DFT results

Formula & Symmetry & Case & Functional & Result \\
\hline
BaBC7 & P-6m2 & - & PBEsol, harmonic & lowest Γ-point optical phonon frequency (PBEsol, negative if imaginary) 85 cm^-1; PBEsol wavenumber of the highest mode at q = 0 with no LO-TO correction 1441 cm^-1; lowest phonon frequency at cell-doubling q-points (PBEsol, negative if imaginary) -29 cm^-1; most negative phonon frequency (PBEsol, 0 if no imaginary modes) -29 cm^-1; maximum phonon frequency (PBEsol) 1475 cm^-1 \\
GaAuTi & F-43m & element: Au & PBEsol, harmonic & lowest Γ-point optical phonon frequency (PBEsol, negative if imaginary) 182 cm^-1; PBEsol wavenumber of the highest mode at q = 0 with no LO-TO correction 230 cm^-1; lowest phonon frequency at cell-doubling q-points (PBEsol, negative if imaginary) 72 cm^-1; most negative phonon frequency (PBEsol, 0 if no imaginary modes) 0 cm^-1; maximum phonon frequency (PBEsol) 270 cm^-1; mean vibrational frequency calculated with the PBEsol functional 172 cm^-1 \\
YLi9 & R-3m & element: Y & PBEsol, harmonic & lowest Γ-point optical phonon frequency (PBEsol, negative if imaginary) 31 cm^-1; PBEsol wavenumber of the highest mode at q = 0 with no LO-TO correction 314 cm^-1; lowest phonon frequency at cell-doubling q-points (PBEsol, negative if imaginary) 12 cm^-1; most negative phonon frequency (PBEsol, 0 if no imaginary modes) 0 cm^-1; maximum phonon frequency (PBEsol) 320 cm^-1; mean vibrational frequency calculated with the PBEsol functional 198 cm^-1 \\
BaB2C6 & Fmm2 & - & PBEsol, harmonic & lowest Γ-point optical phonon frequency (PBEsol, negative if imaginary) 31 cm^-1; PBEsol wavenumber of the highest mode at q = 0 with no LO-TO correction 1375 cm^-1; lowest phonon frequency at cell-doubling q-points (PBEsol, negative if imaginary) -4 cm^-1; maximum phonon frequency (PBEsol) 1409 cm^-1 \\
Co5Mg2SiB2 & P4/mbm & - & PBEsol, harmonic & lowest Γ-point optical phonon frequency (PBEsol, negative if imaginary) 111 cm^-1; PBEsol wavenumber of the highest mode at q = 0 with no LO-TO correction 623 cm^-1; lowest phonon frequency at cell-doubling q-points (PBEsol, negative if imaginary) 78 cm^-1; most negative phonon frequency (PBEsol, 0 if no imaginary modes) 0 cm^-1; maximum phonon frequency (PBEsol) 697 cm^-1; mean vibrational frequency calculated with the PBEsol functional 320 cm^-1 \\
Ta2NaRbO6 & Pmm2 & element: Na & PBEsol, harmonic & lowest Γ-point optical phonon frequency (PBEsol, negative if imaginary) 46 cm^-1; PBEsol wavenumber of the highest mode at q = 0 with no LO-TO correction 884 cm^-1; lowest phonon frequency at cell-doubling q-points (PBEsol, negative if imaginary) 45 cm^-1; most negative phonon frequency (PBEsol, 0 if no imaginary modes) 0 cm^-1; maximum phonon frequency (PBEsol) 917 cm^-1; mean vibrational frequency calculated with the PBEsol functional 303 cm^-1 \\
Li2NaP2 & I4/mmm & - & PBEsol, harmonic & lowest Γ-point optical phonon frequency (PBEsol, negative if imaginary) 156 cm^-1; PBEsol wavenumber of the highest mode at q = 0 with no LO-TO correction 503 cm^-1; lowest phonon frequency at cell-doubling q-points (PBEsol, negative if imaginary) 108 cm^-1; most negative phonon frequency (PBEsol, 0 if no imaginary modes) 0 cm^-1; maximum phonon frequency (PBEsol) 503 cm^-1; mean vibrational frequency calculated with the PBEsol functional 255 cm^-1 \\
Ni2SmBaO6 & P4/mmm & - & PBEsol, harmonic & lowest Γ-point optical phonon frequency (PBEsol, negative if imaginary) 23 cm^-1; PBEsol wavenumber of the highest mode at q = 0 with no LO-TO correction 536 cm^-1; lowest phonon frequency at cell-doubling q-points (PBEsol, negative if imaginary) -151 cm^-1; most negative phonon frequency (PBEsol, 0 if no imaginary modes) -151 cm^-1; maximum phonon frequency (PBEsol) 626 cm^-1 \\